PtGeSe (Pca2<sub>1</sub>, #29), As substitutional on Se | r²SCAN with HSE06 band edges | acceptor level (−/0) above E<sub>v</sub>: 0.01 eV | acceptor level (−/0) below E<sub>c</sub>: 0.85 eV
Cd<sub>5</sub>TeS<sub>4</sub> (I-4m2, #119), F substitutional on Te | r²SCAN+rVV10 with HSE06 band edges (remark: further charges may be stable) | transition level (−/+) above E<sub>v</sub>: 1.00 eV | transition level (−/+) below E<sub>c</sub>: 0.38 eV
2H-WSe<sub>2</sub>, selenium divacancy (V<sub>Se</sub>–V<sub>Se</sub>) | DFT-r2SCAN | acceptor level (−/0) above E<sub>v</sub>: 0.89 eV
LaSeF (P6<sub>3</sub>/mmc, #194), Se vacancy | DFT-HSE06 (remark: further charges may be stable) | double donor level (+/2+) above E<sub>v</sub>: 2.53 eV | double donor level (+/2+) below E<sub>c</sub>: 0.10 eV
BiS<sub>2</sub> (C2/m, #12), As substitutional on S, Wyck. 4i, x/a = 0.42, y/b = 0, z/c = 0.47 | r²SCAN+rVV10 with HSE06 band edges | transition level (+/3+) above E<sub>v</sub>: 0.47 eV | transition level (+/3+) below E<sub>c</sub>: 1.22 eV | transition level (−/+) above E<sub>v</sub>: 0.53 eV | transition level (−/+) below E<sub>c</sub>: 1.16 eV
K<sub>2</sub>Cd(SeO<sub>3</sub>)<sub>2</sub> (R-3m, #166), O vacancy | DFT-HSE06 | donor level (0/+) above E<sub>v</sub>: 2.26 eV | donor level (0/+) below E<sub>c</sub>: 3.21 eV
fergusonite LaNbO<sub>4</sub>, native Nb interstitial | DFT-HSE06 | transition level (4+/5+) above E<sub>v</sub>: 2.34 eV | transition level (4+/5+) below E<sub>c</sub>: 3.03 eV | transition level (3+/4+) above E<sub>v</sub>: 2.66 eV | transition level (3+/4+) below E<sub>c</sub>: 2.71 eV | triple donor level (2+/3+) above E<sub>v</sub>: 3.27 eV | triple donor level (2+/3+) below E<sub>c</sub>: 2.10 eV
CsH<sub>5</sub>P<sub>2</sub>O<sub>6</sub> (C2/c, #15), H vacancy, crystallographic site 8f, atomic coordinates (0.19, 0.43, 0.4) | r²SCAN with HSE06 band edges (remark: By its imaginary polar vibration the perfect crystal would distort at 0 K, and these numbers are for the undistorted form) | transition level (−/+) above E<sub>v</sub>: 1.91 eV | transition level (−/+) below E<sub>c</sub>: 6.30 eV